1. tetragonal (P42/nmc) Hf0.5Zr0.5O2 with Al on 6.25% of the cation sites and Ta on 6.25% of the cation sites, clamped to the polar phase's (001) plane at -2% biaxial strain, in its own lowest orientation, one quasi-random Hf14Zr14Al2Ta2O64 cell: r2SCAN+rVV10 (remark: the tetragonal cell is distorted, and is tetragonal only on average) average Bader charge of Al 2.59 e, average Bader charge of Hf 2.73 e, average Bader charge of Zr 2.69 e, average Bader charge of Ta 3.03 e, average Bader charge of O -1.36 e
2. wurtzite AlN co-doped with Ca (16.7% of cation sites) and Zr (16.7% of cation sites), (0001)-oriented film at -3% biaxial strain, single Al32Ca8Zr8N48 special quasirandom structure: r2SCAN+rVV10 average Bader charge of Al 2.49 e, average Bader charge of Ca 1.42 e, average Bader charge of Zr 2.25 e, average Bader charge of N -2.27 e
3. zinc blende AlN co-doped with 12.5% Mg and 12.5% Si on the cation sites, zero stress, one Al36Mg6Si6N48 special quasirandom structure (SQS): r2SCAN+rVV10 average Bader charge of Al 2.49 e, average Bader charge of Si 3.14 e, average Bader charge of Mg 1.69 e, average Bader charge of N -2.47 e
4. cation–anion codoped Pca2₁ HfO2 (Al on 3.12% of cation sites, F on 1.56% of anion sites), zero stress, one Hf31AlO63F special quasirandom structure (SQS): r2SCAN+rVV10 average Bader charge of Al 2.60 e, average Bader charge of Hf 2.73 e, average Bader charge of O -1.37 e, average Bader charge of F -0.87 e
5. Hf0.5Zr0.5O2:Al (Pca2₁, 6.25% cation-site substitution, 1.56% of O sites vacant for charge balance), epitaxially strained to the (111) plane of the polar phase at +3% biaxial strain, in its own lowest-energy orientation, single Hf15Zr15Al2O63 SQS: r2SCAN+rVV10 (remark: the best-oriented polar phase is strongly distorted) average Bader charge of Al 2.59 e, average Bader charge of Hf 2.73 e, average Bader charge of Zr 2.68 e, average Bader charge of O -1.37 e
6. sphalerite-type AlN with Si occupying 6.25% of the cation sublattice and compensating vacancies occupying 2.08% of it, zero stress, one Al44Si3N48 special quasirandom structure (SQS): r2SCAN+rVV10 average Bader charge of Al 2.49 e, average Bader charge of Si 3.14 e, average Bader charge of N -2.48 e
7. HfO2:Al (Pca2₁, 6.25% cation-site substitution, 1.56% of O sites vacant for charge balance), epitaxially strained to the (111) plane of the polar phase at -2% biaxial strain, in its own lowest-energy orientation, single Hf30Al2O63 SQS: r2SCAN+rVV10 (remark: the best-oriented polar phase is strongly distorted) average Bader charge of Al 2.59 e, average Bader charge of Hf 2.73 e, average Bader charge of O -1.38 e
8. Lu-substituted wurtzite AlN (16.7% cation-site substitution), zero stress, one Al40Lu8N48 special quasirandom structure (SQS): r2SCAN+rVV10 average Bader charge of Al 2.49 e, average Bader charge of Lu 1.93 e, average Bader charge of N -2.40 e
9. layered hexagonal AlN alloyed with Mg and Zr (16.7% and 16.7% of the cation sublattice, respectively), flat layers imposed, zero stress, one Al32Mg8Zr8N48 special quasirandom structure (SQS): r2SCAN+rVV10 average Bader charge of Al 2.51 e, average Bader charge of Mg 1.70 e, average Bader charge of Zr 2.30 e, average Bader charge of N -2.34 e
10. wurtzite AlN co-doped with Ca (4.17% of cation sites) and Ta (2.08% of cation sites), zero stress, one Al45Ca2TaN48 special quasirandom structure (SQS): r2SCAN+rVV10 average Bader charge of Al 2.50 e, average Bader charge of Ca 1.42 e, average Bader charge of Ta 2.53 e, average Bader charge of N -2.45 e
11. AlN constrained to the flat-layered hexagonal structure with Sc (25% of total cations) segregated to every second cation layer along [0001], Al36Sc12N48 supercell, zero stress: r2SCAN+rVV10 average Bader charge of Al 2.51 e, average Bader charge of Sc 1.88 e, average Bader charge of N -2.35 e
12. zinc blende AlN with Zn on 8.33% of the cation sites and O on 8.33% of the anion sites, stress-free, one quasi-random Al44Zn4N44O4 cell: r2SCAN+rVV10 average Bader charge of Al 2.50 e, average Bader charge of Zn 1.11 e, average Bader charge of O -1.66 e, average Bader charge of N -2.45 e
13. wurtzite AlN with Li on 8.33% of the cation sites and Hf on 16.7% of the cation sites, stress-free, one quasi-random Al36Hf8Li4N48 cell: r2SCAN+rVV10 average Bader charge of Al 2.50 e, average Bader charge of Hf 2.33 e, average Bader charge of Li 0.88 e, average Bader charge of N -2.33 e
14. wurtzite AlN with O on 6.25% of the anion sites and compensating vacancies on 2.08% of the cation sites, stress-free, Al47N45O3 cell: r2SCAN+rVV10 average Bader charge of Al 2.50 e, average Bader charge of N -2.50 e, average Bader charge of O -1.75 e
15. wurtzite AlN with La on 33.3% of the cation sites, (0001) film at +1% biaxial strain, one quasi-random Al32La16N48 cell: r2SCAN+rVV10 average Bader charge of Al 2.47 e, average Bader charge of La 1.80 e, average Bader charge of N -2.24 e
16. wurtzite AlN co-doped with Ca (8.33% of cation sites) and Si (8.33% of cation sites), (0001)-oriented film at +2% biaxial strain, single Al40Ca4Si4N48 special quasirandom structure: r2SCAN+rVV10 average Bader charge of Al 2.49 e, average Bader charge of Ca 1.43 e, average Bader charge of Si 3.11 e, average Bader charge of N -2.46 e
17. Y-substituted Al0.75Sc0.25N in the layered hexagonal phase, kept flat, with Y at 16.7% cation-site occupancy, lattice-matched in plane to wurtzite (0001), biaxially strained by +1%, one SQS supercell (Al28Sc12Y8N48): r2SCAN+rVV10 average Bader charge of Al 2.50 e, average Bader charge of Y 1.94 e, average Bader charge of Sc 1.86 e, average Bader charge of N -2.25 e
18. Yb-substituted wurtzite AlN (33.3% cation-site substitution), zero stress, one Al32Yb16N48 special quasirandom structure (SQS): r2SCAN+rVV10 average Bader charge of Al 2.49 e, average Bader charge of Yb 1.91 e, average Bader charge of N -2.29 e
19. wurtzite AlN co-doped with Zn (16.7% of cation sites) and Ta (8.33% of cation sites), zero stress, one Al36Zn8Ta4N48 special quasirandom structure (SQS): r2SCAN+rVV10 average Bader charge of Al 2.50 e, average Bader charge of Zn 1.11 e, average Bader charge of Ta 2.51 e, average Bader charge of N -2.27 e
20. wurtzite AlN co-doped with Ca (12.5% of cation sites) and Sn (12.5% of cation sites), zero stress, one Al36Ca6Sn6N48 special quasirandom structure (SQS): r2SCAN+rVV10 average Bader charge of Al 2.49 e, average Bader charge of Sn 2.00 e, average Bader charge of Ca 1.43 e, average Bader charge of N -2.30 e
21. random zinc-blende Ga0.5Al0.5Sb alloy: r2SCAN average Bader charge of Al 1.83 e, average Bader charge of Ga 0.39 e, average Bader charge of Sb -1.11 e
22. layered hexagonal (held flat) AlN with Y on 16.7% of the cation sites, clamped to the wurtzite phase's (0001) plane at +1% biaxial strain, one quasi-random Al40Y8N48 cell: r2SCAN+rVV10 average Bader charge of Al 2.51 e, average Bader charge of Y 1.95 e, average Bader charge of N -2.42 e
23. La-doped zinc-blende Al0.67Sc0.33N (2.08% of cations replaced), zero stress, one Al31Sc16LaN48 special quasirandom structure (SQS): r2SCAN+rVV10 average Bader charge of Al 2.48 e, average Bader charge of Sc 1.86 e, average Bader charge of La 1.75 e, average Bader charge of N -2.26 e
24. wurtzite AlN co-doped with Zn (12.5% of cation sites) and Zr (12.5% of cation sites), zero stress, one Al36Zn6Zr6N48 special quasirandom structure (SQS): r2SCAN+rVV10 average Bader charge of Al 2.50 e, average Bader charge of Zr 2.30 e, average Bader charge of Zn 1.09 e, average Bader charge of N -2.30 e